Computed values

| compound | space group | system | method | remark | result |
|---|---|---|---|---|---|
| orthorhombic RaAg<sub>2</sub>SnS<sub>4</sub> (010) surface | I222, no. 23 | 10.8 Å film | HSE06 | - | surface energy 0.22 J/m2 |
| monoclinic CrTi<sub>2</sub>NbN<sub>4</sub> | P2/m, no. 10 | - | r2SCAN+rVV10 | - | density of states within about 0.4 eV of the Fermi level 0.463 states/eV per atom; spin polarisation near the Fermi level 9.15 %; largest spin moment on one atom 2.324 μB |
| monoclinic KTaS<sub>5</sub> | P2<sub>1</sub>/c, no. 14 | neutral S interstitial, 56-atom cell, from the pure elements | PBEsol | - | defect formation energy 0.55 eV |
| GaAlPSb | Cm | - | HSE06 | - | mean electron mass 0.23 m_e |
| triclinic Hf<sub>2</sub>Zr<sub>2</sub>S<sub>3</sub>Se<sub>5</sub> | P1, no. 1 | substitutional Br on the Se site (site 4 of 5), 1 in 10 | mBEEF | doubtful: it includes the strain energy of another functional's geometry | substitution energy -0.03 eV |
| hexagonal WN | P-6m2, no. 187 | - | optB88-vdW | - | density of states within about 0.4 eV of the Fermi level 0.537 states/eV per atom |
| monoclinic AsP<sub>3</sub> | Cm, no. 8 | substitutional Sb on the As site, 1 in 12 | r2SCAN+D3(BJ) | - | lattice constant b 3.358 Å; lattice constant c 5.818 Å; mean distance from the doped site to its 3 nearest neighbours 2.544 Å |
| monoclinic Al<sub>4</sub>NAs<sub>3</sub> | C2, no. 5 | neutral H at an interstitial site, 48-atom cell | HSE06 | - | density of states within about 0.4 eV of the Fermi level 0.124 states/eV per atom |
| trigonal Ta<sub>3</sub>W<sub>2</sub>Mo<sub>4</sub> | P-3m1, no. 164 | neutral missing Mo atom (next to 1 Mo, 4 Ta and 3 W), 36-atom cell | HSE03 | - | density of states within about 0.4 eV of the Fermi level 0.488 states/eV per atom |
| orthorhombic ZnCrAlS<sub>4</sub> | Imma, no. 74 | - | vdW-DF-cx | - | largest spin moment on one atom 2.996 μB |
| InCu3O2 | Pccm | neutral O vacancy, 24-atom cell, from the pure elements | vdW-DF | doubtful: it includes the strain energy of another functional's geometry | defect formation energy 2.03 eV |
| LaTa4O12 | Im-3m | Nb substituting for Ta, 1 in 8 | r2SCAN | - | density of states within about 0.4 eV of the Fermi level 0.378 states/eV per atom |
| monoclinic LaCu<sub>2</sub>F<sub>6</sub> (010) surface | C2/m, no. 12 | 6.1 Å film | PBEsol | - | ionization energy 5.49 eV |
| Nb2TiVO8 | Cmmm | - | SevenNet-l3i5 (machine-learned potential) | - | volume 11.6 Å³/atom |
| LaThPt4Si4 | C2/m | Al substituting for Si (site 2 of 2), 1 in 12 | PBEsol | - | substitution energy 0.17 eV |
| Pb3Zn2S5 | C2/m | (010) surface, 4.1 Å film | HSEsol+SOC | - | theoretical smallest direct gap 2.318 eV |
| orthorhombic Ta<sub>2</sub>NbVO<sub>10</sub> | Amm2, no. 38 | neutral missing O atom (site 1 of 6), 28-atom cell | HSE06 | - | theoretical widest gap near the Fermi level 2.247 eV; theoretical gap between filled and empty levels 2.247 eV; net spin moment of the cell 2 μB; largest spin moment on one atom 0.774 μB |
| Sn2Pt3S2Se8 | P3m1 | - | r2SCAN+D3(BJ) | - | density of states within about 0.4 eV of the Fermi level 0.114 states/eV per atom |
| Ga2AsSb | P21 | (100) surface, 7.6 Å film | PBEsol | - | ionization energy 4.30 eV |
| RbAu2AsS4 | I222 | (100) surface, 9.3 Å film | PBEsol+D3 | - | electron affinity 4.21 eV |
| trigonal In<sub>2</sub>Ga<sub>4</sub>PAs<sub>5</sub> | P3m1, no. 156 | neutral As-on-Ga antisite (site 3 of 4), 36-atom cell | r2SCAN | - | mean outward shift of the defect site's first shell of neighbours 0.144 Å; largest shift of a host atom 0.155 Å |
| monoclinic Ba<sub>4</sub>Bi<sub>2</sub>O | P2<sub>1</sub>/m, no. 11 | neutral H at an interstitial site, 28-atom cell | HSE06 | - | theoretical widest gap near the Fermi level 1.033 eV; theoretical gap between filled and empty levels 0.000 eV |
| chalcopyrite CdSiAs<sub>2</sub> | - | substitutional Fe on the Cd site, 1 in 8 | HSE06 | doubtful: it includes the strain energy of another functional's geometry | substitution energy 0.24 eV |
| trigonal TaMo<sub>3</sub>CN<sub>3</sub> | P3m1, no. 156 | - | r2SCAN | - | lattice constant a 2.882 Å; lattice constant c 11.49 Å |
| Zr4AlN3 | P63/mmc | neutral Al-on-N antisite (site 2 of 2), 48-atom cell, from the pure elements | r2SCAN | - | defect formation energy 7.11 eV |
| trigonal Y<sub>2</sub>ZnGa<sub>3</sub> | P3m1, no. 156 | - | PET-MAD-S 1.6 (machine-learned potential) | - | bulk modulus 70 GPa |
| YbCuSb<sub>2</sub> | - | (100) slab, about 13 Å thick | HSE06 | - | work function 4.19 eV |
| cubic PuSb (001) surface | Fm-3m, no. 225 | 15.3 Å film | PBEsol | - | net moment 2.51 μB/atom |
| monoclinic Fe<sub>2</sub>Pt<sub>2</sub>PdNi (010) surface | Cm, no. 8 | 5.7 Å film | HSE06 | - | density of states within about 0.2 eV of the Fermi level 0.272 states/eV per atom; spin polarisation near the Fermi level -39.04 %; largest spin moment on one atom 3.574 μB |
| orthorhombic LaFeSi<sub>2</sub> | Cmcm, no. 63 | substitutional Al on the Si site (5-fold site), 1 in 16 | PBEsol | - | substitution energy 1.33 eV |
| hexagonal Na<sub>2</sub>TaVSe<sub>4</sub> (11-20) surface | P-6m2, no. 187 | 5.2 Å film | r2SCAN | - | surface energy 0.67 J/m2 |
| tetragonal Ca<sub>2</sub>CuFeO<sub>3</sub>Se (100) surface | P4/nmm, no. 129 | 9.5 Å film | r2SCAN | - | net moment 0.58 μB/atom |